First-principles data

Formula, Space group, Method, Magnetic anisotropy constant K [MJ/m³], Magnetocrystalline energy [meV per magnetic atom], μ₀H_K [T], κ (magnetic hardness), Upper limit of the energy product [kJ/m³], Spin magnetization μ₀M [T]
PdPt₂Rh, #166, r²SCAN + SOC, 12.1, 4.5, 71, 9.17, 36, 0.43